Computed values

tetragonal tantalum dioxyfluoride in P42/mmc, no. 131, biaxial ε∥ = -1.5%, (001) plane; PBE; E_strain 11.42 meV per atom; average in-plane stress (tensile positive) -7.831 GPa
trigonal ReW2O9 in P-3m1, no. 164; PET-OMat-S (machine-learned potential); atomic volume 14.2 A^3/atom
Ga2Al3 in Immm; PBEsol; E_form 0.01 eV per atom
CoZnSiO4 in Imma, +1% biaxial strain in the (100) plane; PBEsol; unit cell dimension a 5.576 Å; cell parameter along the b axis 5.817 Å; unit cell dimension c 8.499 Å; density ρ 5.214 g/cm^3; nearest-neighbor distance averaged over all atoms 1.857 Å; shortest bond length from Co to its first coordination sphere 1.938 Å